Compound  Symmetry  Functional  Result
monoclinic Pd₅B₂  No. 15  DFT (r2SCAN)  plasma energy ħω_p 4.3 eV; Fermi-surface rms of the electron group velocity 0.54 ×10⁶ m/s; density of states at the Fermi level for both spins 0.30 per eV per atom; EPC constant λ 0.31; transport EPC parameter 0.31; phonon energy ħω where cumulative λ_tr(ω) reaches λ_tr/2 14 meV
tetragonal SrPtGe₃  No. 107  DFT (r2SCAN)  plasma energy ħω_p 4.8 eV; Fermi-surface rms of the electron group velocity 0.79 ×10⁶ m/s; density of states at the Fermi level for both spins 0.29 per eV per atom; EPC constant λ 0.44; transport EPC parameter 0.43; phonon energy ħω where cumulative λ_tr(ω) reaches λ_tr/2 15 meV
orthorhombic LaNi₂In  No. 51  DFT (r2SCAN)  a-axis plasma energy 3.7 eV; Drude plasma frequency along b 3.8 eV; Drude plasma energy ħω_p in the c direction 3.3 eV
orthorhombic Hf₃B₄  No. 71  PBEsol with spin–orbit coupling  a-axis plasma energy 5.5 eV; Drude plasma frequency along b 3.8 eV; Drude plasma energy ħω_p in the c direction 3.2 eV
orthorhombic NbPd₂  No. 71  DFT (r2SCAN)  plasma energy ħω_p 6.0 eV; Fermi-surface rms of the electron group velocity 0.61 ×10⁶ m/s; density of states at the Fermi level for both spins 0.58 per eV per atom; EPC constant λ 0.40; transport EPC parameter 0.43; phonon energy ħω where cumulative λ_tr(ω) reaches λ_tr/2 18 meV
orthorhombic Ca₂PdPt₂  No. 71  PBEsol with spin–orbit coupling  a-axis plasma energy 3.7 eV; Drude plasma frequency along b 3.5 eV; Drude plasma energy ħω_p in the c direction 2.6 eV
orthorhombic TaFeP  No. 62  PBEsol with spin–orbit coupling  a-axis plasma energy 1.6 eV; Drude plasma frequency along b 1.9 eV; Drude plasma energy ħω_p in the c direction 1.6 eV
tetragonal BaMg₂InGa  No. 107  DFT (r2SCAN)  plasma energy ħω_p 4.6 eV; Fermi-surface rms of the electron group velocity 0.74 ×10⁶ m/s; density of states at the Fermi level for both spins 0.41 per eV per atom; EPC constant λ 0.33; transport EPC parameter 0.32; phonon energy ħω where cumulative λ_tr(ω) reaches λ_tr/2 11 meV
tetragonal ScTiCu₄In₂  No. 123  DFT (r2SCAN)  a-axis plasma energy 4.0 eV; Drude plasma energy ħω_p in the c direction 4.2 eV
tetragonal LaRh₂Ga₂  No. 129  DFT (r2SCAN)  a-axis plasma energy 4.3 eV; Drude plasma energy ħω_p in the c direction 2.7 eV
tetragonal Y₂Ru  No. 140  DFT (r2SCAN)  plasma energy ħω_p 3.3 eV; Fermi-surface rms of the electron group velocity 0.43 ×10⁶ m/s; density of states at the Fermi level for both spins 0.56 per eV per atom; EPC constant λ 0.38; transport EPC parameter 0.38; phonon energy ħω where cumulative λ_tr(ω) reaches λ_tr/2 11 meV
orthorhombic ZrGa₂  No. 65  DFT (r2SCAN)  plasma energy ħω_p 4.2 eV; Fermi-surface rms of the electron group velocity 0.63 ×10⁶ m/s; density of states at the Fermi level for both spins 0.30 per eV per atom; EPC constant λ 0.31; transport EPC parameter 0.33; phonon energy ħω where cumulative λ_tr(ω) reaches λ_tr/2 16 meV